First-principles data

formula; space group; system; functional; remark; result
ZrTe5; Cmcm; holes; r2SCAN + spin-orbit coupling; The undoped crystal's own electrons and holes change the coefficient by 10 μV/K or more up to 10¹⁹ per cm³ at 300 K, up to 10²⁰ at 600 K and up to 10²⁰ at 900 K, and the second set's often at heavier doping and lower temperature too. Those values, of which some even have their sign reversed, hang on the gap, and on giving electrons and holes the same relaxation time. r2SCAN usually makes a gap too narrow. HSE06 gives these bands a gap of 0.07 eV; "highest power factor over relaxation time (300 K) 13 ×10¹⁰ W/(m K² s); highest power factor over relaxation time (600 K) 35 ×10¹⁰ W/(m K² s); highest power factor over relaxation time (900 K) 49 ×10¹⁰ W/(m K² s)"
cubic Ag3AsS4; P-43n, no. 218; electron transport; HSE06 + spin-orbit coupling; -; "highest power factor over relaxation time (300 K) 2.1 ×10¹⁰ W/(m K² s); highest power factor over relaxation time (600 K) 12 ×10¹⁰ W/(m K² s); highest power factor over relaxation time (900 K) 27 ×10¹⁰ W/(m K² s)"
perovskite HgTiO3; R-3c, no. 167; valence-band holes; HSE06 + spin-orbit coupling; -; highest power factor over relaxation time (with a coefficient of at least 100 microvolt per K, 300 K) 10 ×10¹⁰ W/(m K² s)
monoclinic SrCl2·2H2O; C2/c, no. 15; electron transport; HSE06 + spin-orbit coupling; -; "highest power factor over relaxation time (300 K) 2.6 ×10¹⁰ W/(m K² s); highest power factor over relaxation time (600 K) 7.2 ×10¹⁰ W/(m K² s); highest power factor over relaxation time (900 K) 13 ×10¹⁰ W/(m K² s)"
monoclinic AgMnO4; P21/c, no. 14; valence-band holes; r2SCAN + spin-orbit coupling; The undoped crystal's own electrons and holes change the coefficient by 10 μV/K or more up to 10¹⁸ per cm³ at 600 K and up to 10²⁰ at 900 K, and the second set's often at heavier doping and lower temperature too. Those values hang on the gap, and on giving electrons and holes the same relaxation time. r2SCAN usually makes a gap too narrow. HSE06 gives these bands a gap of 1.41 eV; "highest power factor over relaxation time (300 K) 11 ×10¹⁰ W/(m K² s); highest power factor over relaxation time (600 K) 18 ×10¹⁰ W/(m K² s); highest power factor over relaxation time (900 K) 21 ×10¹⁰ W/(m K² s)"
tetragonal MgBeSn2As4; I-4, no. 82; electron transport; HSE06 + spin-orbit coupling; -; "highest power factor over relaxation time (300 K) 7.9 ×10¹⁰ W/(m K² s); highest power factor over relaxation time (600 K) 30 ×10¹⁰ W/(m K² s); highest power factor over relaxation time (900 K) 59 ×10¹⁰ W/(m K² s)"
tetragonal Mg2HgCdSe4; I-42m, no. 121; valence-band holes; HSE06 + spin-orbit coupling; -; "highest power factor over relaxation time (300 K) 8.2 ×10¹⁰ W/(m K² s); highest power factor over relaxation time (600 K) 28 ×10¹⁰ W/(m K² s); highest power factor over relaxation time (900 K) 48 ×10¹⁰ W/(m K² s)"
hexagonal LaF3; P63/mmc, no. 194; electron transport; HSE06 + spin-orbit coupling; The electrons are so heavy that they may hop rather than move in bands, which the calculation assumes; "highest power factor over relaxation time (300 K) 6.4 ×10¹⁰ W/(m K² s); highest power factor over relaxation time (600 K) 4.8 ×10¹⁰ W/(m K² s)"
monoclinic C16H16I2O14Zn2; C2, no. 5; electron transport; r2SCAN + spin-orbit coupling; The electrons are so heavy that they may hop rather than move in bands, which the calculation assumes; "highest power factor over relaxation time (300 K) 1.1 ×10¹⁰ W/(m K² s); highest power factor over relaxation time (600 K) 0.71 ×10¹⁰ W/(m K² s); highest power factor over relaxation time (900 K) 0.70 ×10¹⁰ W/(m K² s)"
monoclinic Tl2PbZrSe4; C2/c, no. 15; electron transport; HSE06 + spin-orbit coupling; -; "highest power factor over relaxation time (300 K) 3.3 ×10¹⁰ W/(m K² s); highest power factor over relaxation time (600 K) 8.6 ×10¹⁰ W/(m K² s); highest power factor over relaxation time (900 K) 14 ×10¹⁰ W/(m K² s)"
double perovskite Sr2YSbO6; -; electron transport; HSE06 + spin-orbit coupling; -; "highest power factor over relaxation time (300 K) 6.8 ×10¹⁰ W/(m K² s); highest power factor over relaxation time (600 K) 23 ×10¹⁰ W/(m K² s); highest power factor over relaxation time (900 K) 42 ×10¹⁰ W/(m K² s)"
YAuGe; P63mc; electrons; HSE06 + spin-orbit coupling; -; "highest power factor over relaxation time (300 K) 17 ×10¹⁰ W/(m K² s); highest power factor over relaxation time (600 K) 34 ×10¹⁰ W/(m K² s); highest power factor over relaxation time (900 K) 35 ×10¹⁰ W/(m K² s)"
La3CuSiSe7; P63; electrons; HSE06 + spin-orbit coupling; -; "highest power factor over relaxation time (300 K) 6.1 ×10¹⁰ W/(m K² s); highest power factor over relaxation time (600 K) 12 ×10¹⁰ W/(m K² s); highest power factor over relaxation time (900 K) 16 ×10¹⁰ W/(m K² s)"
monoclinic SiS2; P21/c, no. 14; electron transport; HSE06 + spin-orbit coupling; -; "highest power factor over relaxation time (300 K) 13 ×10¹⁰ W/(m K² s); highest power factor over relaxation time (600 K) 36 ×10¹⁰ W/(m K² s); highest power factor over relaxation time (900 K) 58 ×10¹⁰ W/(m K² s)"
gamma-Cu3SbS3; -; electron transport; HSE06 + spin-orbit coupling; -; "highest power factor over relaxation time (300 K) 14 ×10¹⁰ W/(m K² s); highest power factor over relaxation time (600 K) 29 ×10¹⁰ W/(m K² s); highest power factor over relaxation time (900 K) 39 ×10¹⁰ W/(m K² s)"
orthorhombic Sr2PbO4; Pbam, no. 55; electron transport; r2SCAN + spin-orbit coupling; -; "highest power factor over relaxation time (300 K) 2.6 ×10¹⁰ W/(m K² s); highest power factor over relaxation time (600 K) 7.2 ×10¹⁰ W/(m K² s); highest power factor over relaxation time (900 K) 13 ×10¹⁰ W/(m K² s)"
orthorhombic Ce(AsO4)F; Pnma, no. 62; electron transport; r2SCAN + spin-orbit coupling; "The undoped crystal's own electrons and holes change the coefficient by 10 μV/K or more up to 10¹⁸ per cm³ at 900 K, and the second set's often at heavier doping and lower temperature too. Those values hang on the gap, and on giving electrons and holes the same relaxation time. r2SCAN usually makes a gap too narrow. HSE06 gives these bands a gap of 3.17 eV; The electrons are so heavy that they may hop rather than move in bands, which the calculation assumes"; "highest power factor over relaxation time (300 K) 1.3 ×10¹⁰ W/(m K² s); highest power factor over relaxation time (600 K) 1.4 ×10¹⁰ W/(m K² s); highest power factor over relaxation time (900 K) 1.3 ×10¹⁰ W/(m K² s)"
Sr3W2O9; R-3c; electrons; r2SCAN + spin-orbit coupling; The electrons are so heavy that they may hop rather than move in bands, which the calculation assumes; "highest power factor over relaxation time (300 K) 9.5 ×10¹⁰ W/(m K² s); highest power factor over relaxation time (600 K) 9.9 ×10¹⁰ W/(m K² s); highest power factor over relaxation time (900 K) 9.9 ×10¹⁰ W/(m K² s)"
DyPt3B; P4mm; holes; r2SCAN + spin-orbit coupling; The undoped crystal's own electrons and holes change the coefficient by 10 μV/K or more up to 10²¹ per cm³ at 300 K, up to 10²¹ at 600 K and up to 10²¹ at 900 K, and the second set's often at heavier doping and lower temperature too. Those values, of which some even have their sign reversed, hang on the overlap, and on giving electrons and holes the same relaxation time. r2SCAN can close a real gap. In the DFT code and without spin-orbit coupling, HSE06 gives these bands no gap; "highest power factor over relaxation time (300 K) 0.20 ×10¹⁰ W/(m K² s); highest power factor over relaxation time (600 K) 0.64 ×10¹⁰ W/(m K² s); highest power factor over relaxation time (900 K) 1.3 ×10¹⁰ W/(m K² s)"
hexagonal BaZnOTe; P63mc, no. 186; valence-band holes; HSE06 + spin-orbit coupling; -; "highest power factor over relaxation time (300 K) 5.7 ×10¹⁰ W/(m K² s); highest power factor over relaxation time (600 K) 12 ×10¹⁰ W/(m K² s); highest power factor over relaxation time (900 K) 18 ×10¹⁰ W/(m K² s)"
PdO2; Pnnm; holes; r2SCAN + spin-orbit coupling; The undoped crystal's own electrons and holes change the coefficient by 10 μV/K or more up to 10²⁰ per cm³ at 600 K and up to 10²¹ at 900 K, and the second set's often at heavier doping and lower temperature too. Those values, of which some even have their sign reversed, hang on the gap, and on giving electrons and holes the same relaxation time. r2SCAN usually makes a gap too narrow. HSE06 gives these bands a gap of 1.41 eV; "highest power factor over relaxation time (300 K) 31 ×10¹⁰ W/(m K² s); highest power factor over relaxation time (600 K) 73 ×10¹⁰ W/(m K² s); highest power factor over relaxation time (900 K) 86 ×10¹⁰ W/(m K² s)"
rhombohedral ordered Mg0.5Zn0.5Te; R3m, no. 160; electron transport; r2SCAN + spin-orbit coupling; -; "highest power factor over relaxation time (300 K) 1.6 ×10¹⁰ W/(m K² s); highest power factor over relaxation time (600 K) 5.3 ×10¹⁰ W/(m K² s); highest power factor over relaxation time (900 K) 16 ×10¹⁰ W/(m K² s)"
rhombohedral Na8CeSi6O18; R-3m, no. 166; electron transport; HSE06 + spin-orbit coupling; The electrons are so heavy that they may hop rather than move in bands, which the calculation assumes; "highest power factor over relaxation time (300 K) 0.0020 ×10¹⁰ W/(m K² s); highest power factor over relaxation time (600 K) 0.013 ×10¹⁰ W/(m K² s); highest power factor over relaxation time (900 K) 0.016 ×10¹⁰ W/(m K² s)"
monoclinic Li2ZnGeS4; Pc, no. 7; valence-band holes; r2SCAN + spin-orbit coupling; -; "highest power factor over relaxation time (300 K) 10 ×10¹⁰ W/(m K² s); highest power factor over relaxation time (600 K) 22 ×10¹⁰ W/(m K² s); highest power factor over relaxation time (900 K) 27 ×10¹⁰ W/(m K² s)"